DFT results

Within r2SCAN+rVV10, Pb3Bi2Se6 [R-3m, #166] is found to have a calculated ΔE (lowest direct gap − fundamental gap, free-standing 1L) of 0.03 eV, a depth of the highest occupied state below the vacuum level in an isolated layer of 5.83 eV, a vacuum level offset ΔE_vac between the two sides of an isolated layer of 0.00 eV, a calculated Eg(monolayer) − Eg(bulk) of 0.16 eV and a net sheet magnetisation of a free-standing layer of 0 μB per nm². beta-AgIO3 (orbitals: Ag I O) was studied in r2SCAN+D4, where its calculated ΔE (lowest direct gap − fundamental gap, free-standing 1L) equals 0.10 eV, its depth of the highest occupied state below the vacuum level in an isolated layer equals 5.85 eV, its vacuum level offset ΔE_vac between the two sides of an isolated layer equals 0.00 eV, its calculated Eg(monolayer) − Eg(bulk) equals 0.29 eV and its net sheet magnetisation of a free-standing layer equals 0 μB per nm². Within r2SCAN+rVV10, LiOH [P4/nmm, #129] is found to have a calculated ΔE (lowest direct gap − fundamental gap, free-standing 1L) of 0.00 eV, a depth of the highest occupied state below the vacuum level in an isolated layer of 5.44 eV, a vacuum level offset ΔE_vac between the two sides of an isolated layer of 0.00 eV, a calculated Eg(monolayer) − Eg(bulk) of -0.20 eV and a net sheet magnetisation of a free-standing layer of 0 μB per nm². Within r2SCAN+rVV10, PdTe2 [P-3m1, #164] is found to have a calculated ΔE (lowest direct gap − fundamental gap, free-standing 1L) of 0.57 eV, a depth of the highest occupied state below the vacuum level in an isolated layer of 4.73 eV, a vacuum level offset ΔE_vac between the two sides of an isolated layer of 0.00 eV, a calculated Eg(monolayer) − Eg(bulk) of 0.24 eV and a net sheet magnetisation of a free-standing layer of 0 μB per nm². Within r2SCAN+D4, β-GaS [P63/mmc, #194] is found to have a calculated ΔE (lowest direct gap − fundamental gap, free-standing 1L) of 0.44 eV, a depth of the highest occupied state below the vacuum level in an isolated layer of 6.46 eV, a vacuum level offset ΔE_vac between the two sides of an isolated layer of 0.00 eV, a calculated Eg(monolayer) − Eg(bulk) of 0.90 eV and a net sheet magnetisation of a free-standing layer of 0 μB per nm². InTe [C2/m, #12] was studied in r2SCAN+rVV10, where its calculated ΔE (lowest direct gap − fundamental gap, free-standing 1L) equals 0.46 eV, its depth of the highest occupied state below the vacuum level in an isolated layer equals 5.26 eV, its vacuum level offset ΔE_vac between the two sides of an isolated layer equals 0.00 eV, its calculated Eg(monolayer) − Eg(bulk) equals 0.81 eV and its net sheet magnetisation of a free-standing layer equals 0 μB per nm². tetragonal AgI [P4/nmm, #129] was studied in r2SCAN+D4, where its calculated ΔE (lowest direct gap − fundamental gap, free-standing 1L) equals 0.00 eV, its depth of the highest occupied state below the vacuum level in an isolated layer equals 5.96 eV, its vacuum level offset ΔE_vac between the two sides of an isolated layer equals 0.00 eV, its calculated Eg(monolayer) − Eg(bulk) equals 0.71 eV and its net sheet magnetisation of a free-standing layer equals 0 μB per nm². HfSn2S6 [P-31m, #162] was studied in r2SCAN+rVV10, where its calculated ΔE (lowest direct gap − fundamental gap, free-standing 1L) equals 0.10 eV, its depth of the highest occupied state below the vacuum level in an isolated layer equals 7.20 eV, its vacuum level offset ΔE_vac between the two sides of an isolated layer equals 0.00 eV, its calculated Eg(monolayer) − Eg(bulk) equals 0.47 eV and its net sheet magnetisation of a free-standing layer equals 0 μB per nm². Within vdW-DF-cx, AlGeSe [R-3m, #166] is found to have a calculated ΔE (lowest direct gap − fundamental gap, free-standing 1L) of 0.00 eV, a depth of the highest occupied state below the vacuum level in an isolated layer of 4.53 eV, a vacuum level offset ΔE_vac between the two sides of an isolated layer of 0.00 eV, a calculated Eg(monolayer) − Eg(bulk) of 0.19 eV and a net sheet magnetisation of a free-standing layer of 0 μB per nm². TlOBr [Pmmn] was studied in r2SCAN+rVV10, where its calculated ΔE (lowest direct gap − fundamental gap, free-standing 1L) equals 0.07 eV, its depth of the highest occupied state below the vacuum level in an isolated layer equals 7.46 eV, its vacuum level offset ΔE_vac between the two sides of an isolated layer equals 0.00 eV, its calculated Eg(monolayer) − Eg(bulk) equals 0.44 eV and its net sheet magnetisation of a free-standing layer equals 0 μB per nm². GeI2 [R-3m] was studied in r2SCAN+D4, where its calculated ΔE (lowest direct gap − fundamental gap, free-standing 1L) equals 0.35 eV, its depth of the highest occupied state below the vacuum level in an isolated layer equals 6.04 eV, its vacuum level offset ΔE_vac between the two sides of an isolated layer equals 0.00 eV, its calculated Eg(monolayer) − Eg(bulk) equals 0.19 eV and its net sheet magnetisation of a free-standing layer equals 0 μB per nm². ScTeI [Pmmn, #59] (orbitals: I Sc Te) was studied in r2SCAN+D4, where its calculated ΔE (lowest direct gap − fundamental gap, free-standing 1L) equals 0.00 eV, its depth of the highest occupied state below the vacuum level in an isolated layer equals 5.49 eV, its vacuum level offset ΔE_vac between the two sides of an isolated layer equals 0.00 eV, its calculated Eg(monolayer) − Eg(bulk) equals 0.12 eV and its net sheet magnetisation of a free-standing layer equals 0 μB per nm². TlI [Cmcm, #63] was studied in rev-vdW-DF2, where its calculated ΔE (lowest direct gap − fundamental gap, free-standing 1L) equals 0.00 eV, its depth of the highest occupied state below the vacuum level in an isolated layer equals 5.37 eV, its vacuum level offset ΔE_vac between the two sides of an isolated layer equals 0.00 eV, its calculated Eg(monolayer) − Eg(bulk) equals 0.69 eV and its net sheet magnetisation of a free-standing layer equals 0 μB per nm². Within r2SCAN+D4, ThNI [P4/nmm] is found to have a calculated ΔE (lowest direct gap − fundamental gap, free-standing 1L) of 0.08 eV, a depth of the highest occupied state below the vacuum level in an isolated layer of 6.19 eV, a vacuum level offset ΔE_vac between the two sides of an isolated layer of 0.00 eV, a calculated Eg(monolayer) − Eg(bulk) of 0.05 eV and a net sheet magnetisation of a free-standing layer of 0 μB per nm². Within r2SCAN+D4, Ti2N2IBr [Pmm2, #25] is found to have a calculated ΔE (lowest direct gap − fundamental gap, free-standing 1L) of 0.00 eV, a depth of the highest occupied state below the vacuum level in an isolated layer of 5.73 eV, a vacuum level offset ΔE_vac between the two sides of an isolated layer of 0.61 eV, a calculated Eg(monolayer) − Eg(bulk) of 0.07 eV and a net sheet magnetisation of a free-standing layer of 0 μB per nm². Within r2SCAN+rVV10, Pb2HgO2I2 [C2/m, #12] is found to have a calculated ΔE (lowest direct gap − fundamental gap, free-standing 1L) of 0.32 eV, a depth of the highest occupied state below the vacuum level in an isolated layer of 6.04 eV, a vacuum level offset ΔE_vac between the two sides of an isolated layer of 0.00 eV, a calculated Eg(monolayer) − Eg(bulk) of 0.55 eV and a net sheet magnetisation of a free-standing layer of 0 μB per nm².